When ZnBeSe2 [I-42d] (temperature: 300, carriers: holes, doping: 19) is calculated with r²SCAN, the hole mobility μ_h at 300 K along the second-highest-mobility axis (AMSET) is 53 cm²/(V s), the fraction of hole scattering due to polar phonons in the pure crystal at 300 K is 95 %, the 1/τ_POP (holes, pure crystal, 300 K) is 47.9 per ps, the μ_h (p = 10¹⁹ cm⁻³, 300 K, AMSET) is 49 cm²/(V s), the electrical conductivity σ computed with AMSET for 10¹⁹ cm⁻³ hole doping at 300 K is 78 S/cm and the peak thermoelectric power factor (PF) for holes along the most favorable axis calculated with AMSET at 300 K is 14.7 μW/(cm K²).
When SrMg3SiN4 [I41/a] is calculated with r²SCANh (remark: without LO-TO splitting), the top zone-centre optical mode is 859 cm⁻¹.
We ran r²SCAN on the (221) surface of B2 PdAl [Pm-3m] and found that its work function is 4.61 eV.
When Aurivillius-phase Nb₂Bi₂BaO₉ is calculated with r²SCAN, the heat of formation is -2.45 eV atom⁻¹.
We ran HSE on Sr₆BiAlB₆O₁₈ [R3̄, #148] and found that its calculated E_g is 5.58 eV.
We ran vdW-DF-cx on Zn₂Mg₆Ba [P2/m, #10] and found that its net magnetic moment μ is 0.00 μB/atom.
When Zr₃Ca₅F₂₂ [P2₁2₁2, #18] is calculated with an optimally tuned hybrid with spin-orbit coupling, the calculated E_g is 10.85 eV.
When Hg4Se3S [P-43m] (temperature: 300, grain: 20) is calculated with Boltzmann equation in r²SCAN+rVV10, the average relative linewidth ⟨Γ/ω⟩ at 300 K from the r2SCAN phonon Boltzmann equation is 29.20 %.
When Sn₆Mn₆Mg [P6/mmm, #191] is calculated with r²SCAN, the net magnetic moment μ is 0.00 μB/atom.
We ran Boltzmann equation in r²SCAN, with Li's mass set to 107.9 on chalcopyrite GaLiTe₂ (temperature: 300, mass of: Li, mass: 107.9) and found that its share of κ_lat due to interband phonon tunnelling at 300 K (r2SCAN, Boltzmann equation, mass substitution on one element) is 2.95 %, its four-phonon scattering fraction for heat-carrying modes at 300 K from the Boltzmann transport equation with r2SCAN and an altered atomic mass for one element is 13.4 %, its phonon MFP at 50% κ_L accumulation at 300 K from the r2SCAN BTE with the atomic mass of one element modified is 98.1 nm, its a-axis lattice thermal conductivity κ_lat at 300 K with mass substitution on one element (r2SCAN, phonon BTE) is 2.56 W/m-K, its phonon thermal conductivity along the b axis at T = 300 K from r²SCAN Boltzmann transport calculations with the mass of one atomic species modified is 2.56 W/m-K and its κ_L along c at 300 K (r2SCAN BTE, mass of one atomic species changed) is 3.11 W/m-K.
We ran r²SCANh on alpha-RbN₃ [I4/mcm, #140] and found that its static dielectric constant ε_0 is 5.2.
We ran r²SCAN+rVV10 on ordered Mg₀.₇₅Zn₀.₂₅Te [P4̄3m, #215] and found that its net magnetic moment μ is 0.00 μB/atom.
We ran r²SCAN on the (110) surface of Ga2TeS2 [I41md] and found that its ionization energy is 5.73 eV.
We ran Meep, on r²SCAN on Rh2VSn [I4/mmm] and found that its wire-grid polarizer extinction ratio at 365 nm is 36.3 dB and its WGP transmission T (λ = 365 nm) is 66 %.
We ran Boltzmann equation in the hybrid HSE06 on ZnPrSbO [P4/nmm, #129] and found that its proportion of lattice thermal conductivity due to interband phonon tunnelling at 300 K (Boltzmann transport, HSE06) is 3.71 %, its maximum-to-minimum directional phonon thermal conductivity ratio at 300 K from HSE06 is 2.24, its HSE06 lattice thermal conductivity along the least conductive direction at 300 K is 1.87 W/m-K, its average frequency-normalised phonon broadening at 300 K at the HSE06 level is 2.5 % and its mean phonon thermal conductivity at 300 K from Boltzmann transport with the HSE06 hybrid functional is 3.43 W/m-K.
We ran r²SCAN+rVV10 on Th₃SiBi₂ [Fddd, #70] and found that its net magnetic moment μ is 0.00 μB/atom.
When a (100) slab of Cd₂AgBS₄ [Pmn2₁, #31] is calculated with r²SCAN, the γ_surf is 0.32 J/m².
We ran r²SCAN on Nb₂LaGe₂ [I4/mmm, #139] and found that its calculated density is 7.47 g/cm^3, its ΔE vs. competing phases is 23 meV per atom, its E_coh is 5.59 eV atom⁻¹ and its Fermi-level density of states is 0.32 per eV per atom.
When GaCdSbTe [Pmn2₁, #31] (temperature: 300, bands: hse06, carriers: electrons, doping: 19) is calculated with AMSET without the carriers' screening of phonons (r²SCAN's bands fitted to HSE06's, with spin-orbit coupling), the AMSET-calculated electron mobility μ_e at 300 K is 2565 cm²/(V s), the AMSET-calculated n-type mobility at 300 K along the axis with the second-highest mobility is 2436 cm²/(V s), the relative contribution of polar optical phonons to electron scattering in the pure crystal at 300 K is 96 %, the 1/τ_POP (electrons, pure crystal, 300 K) is 9.3 per ps, the μ_e (n = 10¹⁹ cm⁻³, 300 K, AMSET) is 841 cm²/(V s) and the electrical conductivity at an electron concentration of 10¹⁹ cm⁻³ and 300 K (AMSET) is 1347 S/cm.
When BiClF8 [P-1] is calculated with HSE06+D3, the calculated E_g is 4.60 eV.
We ran G₀W₀@r²SCAN, with spin-orbit coupling where it matters, averaged at 300 K, over all directions on TiBa₃O₅ [I4/mcm, #140] and found that its mean effective mass of conduction electrons from one-shot GW is 1.30 m0.
We ran r²SCAN on cubic AlF₃ and found that its net magnetic moment μ is 0.00 μB/atom.
We ran r²SCAN+rVV10 on Cu2MgSnTe4 [I-4] and found that its shear elastic modulus is 20 GPa and its Young's modulus is 52 GPa.
We ran HSE on defect chalcopyrite Ga₂CoS₄ (remark: without scattering by spins) and found that its lattice thermal conductivity along the a axis at 300 K from the Boltzmann transport equation with HSE06 is 15.67 W/m-K, its HSE06-BTE κ_l ∥ b at 300 K is 15.67 W/m-K, its c-axis κ_l at T = 300 K obtained by solving the BTE at the HSE06 level is 21.16 W/m-K, its average lattice thermal conductivity without isotope scattering at 300 K from the Boltzmann transport equation using HSE06 is 17.79 W/m-K and its lattice contribution to the thermal conductivity at 300 K, maximum over all directions (Boltzmann transport, HSE06) is 21.16 W/m-K.
When Cd2AsI [I-42d] (temperature: 300) is calculated with r²SCAN, the κ_L along c at 300 K (r2SCAN-BTE) is 0.62 W/m-K and the lattice thermal conductivity enhancement on isotopic purification at 300 K (r2SCAN) is 0.12 %.
When SnNiSr [Pnma, #62] is calculated with r²SCAN, from the Fermi surface, the mean plasma energy ħω_p is 3.17 eV.
When ordered CdTe₀.₂₅S₀.₇₅ [R3m, #160] is calculated with G₀W₀@r²SCAN, the fast impact-ionisation onset E_onset (electrons, G0W0) is 7.62 eV, the one-shot GW band gap adopted for the impact-ionization rate calculation is 0.94 eV, the onset of fast hole impact ionization (II) in one-shot GW is 8.1 eV and the one-shot GW lifetime of electrons 15 eV above the bottom of the conduction band is 0.65 fs.
When Ta₃O₈ [Pmma, #51] is calculated with r²SCANh (remark: the magnetic order is undecided), the net magnetic moment μ is 0.09 μB/atom.
We ran a photodiode's simulation (drift-diffusion, with HSE06's gap and carriers and r²SCAN+rVV10's spectrum) on YPb₂SbO₆ [C2/c, #15] and found that its efficiency-bandwidth product is 0.00 GHz.
When MnZrSi₂ [Immm, #71] is calculated with GGA-PBEsol, the calculated density is 5.92 g/cm^3, the ΔE vs. competing phases is 7 meV per atom and the Fermi-level density of states is 0.53 per eV per atom.
When palmierite-type Ba₃P₂O₈ is calculated with HSE, the calculated E_g is 7.07 eV.
We ran AMSET without the carriers' screening of phonons (r²SCAN's bands fitted to HSE06's, with spin-orbit coupling) on α-Ga₂O₃ [R3̄c, #167] and found that its fraction of hole scattering due to polar phonons in the pure crystal at 600 K is 99 %, its p-type power factor anisotropy at 600 K (AMSET, best-axis peak over worst-axis value at the same doping) is 1.6, its peak thermoelectric power factor (PF) for holes along the most favorable axis calculated with AMSET at 600 K is 10.4 μW/(cm K²), its electrical conductivity σ computed with AMSET for 10¹⁹ cm⁻³ hole doping at 600 K is 3 S/cm and its μ_h (p = 10¹⁹ cm⁻³, 600 K, AMSET) is 2 cm²/(V s).